Computed values

Tl<sub>2</sub>TiSb<sub>2</sub>Se<sub>6</sub> (C2/m, #12) by r2SCAN+rVV10 => distance to the convex hull 16 meV/atom, atomisation energy per atom 3.48 eV/atom, theoretical density 6.28 g/cc, spin-orbit-corrected formation energy per atom -0.593 eV/atom